Simulation summary

1. wurtzite AlN (space group P63mc), Cr on Al's site, charge 0, spin 3/2, about Cs symmetry, nucleus: Al with 4 N at 1.89 to 1.90 Å, 3.13 Å from the atom with the most spin: hybrid DFT (HSE06) quadrupole coupling eQVzz/h of ²⁷Al 2.03 MHz, field-gradient asymmetry η 0.20, net spin on the atom (in its Voronoi cell) 0.006 electrons, net s spin on the atom (in its PAW sphere) 0.001 electrons, net p spin on the atom (in its PAW sphere) 0.002 electrons, net d spin on the atom (in its PAW sphere) 0.001 electrons
2. α-alumina (space group R-3c, no. 167), Zn_Al-C_Al pair, charge +1, spin 1/2, about C1 symmetry, nucleus: Al with 6 O at 1.86 to 1.96 Å, 1.91 Å from the atom with the most spin: r²SCAN on HSE06 geometries quadrupole coupling eQVzz/h of ²⁷Al 1.87 MHz, net spin on the atom (in its Voronoi cell) -0.006 electrons